[BEEF-vdW] Zr2SnPtSe8 [P3m1], +1% biaxial strain in the (0001) plane: volume = 27.8 Å³ per atom
[r2SCAN+D3(BJ)] Ag2CaCl4 [C2/m]: volume = 25.1 Å³ per atom
[r2SCAN] SiGe5N8 [Cc, #9] (remark: doubtful): hole mass (harmonic mean over directions) = 1.493 m_e
[MS-PBEl] TiNbAs [P4/nmm, #129]: theoretical band gap = 0.00 eV
[AK13] Pb3Zn2Te5 [I-4m2]: theoretical smallest direct gap = 1.581 eV
[optB86b-vdW] NbRh2 [Fd-3m, #227]: formation energy = -0.18 eV per atom
[LDA] Cd2HgS2Te [I-4m2, #119]: volume = 26.8 Å³ per atom
[PET-OMat-S (machine-learned potential)] CdZnGe2P4 [I-4, #82]: volume = 21.8 Å³ per atom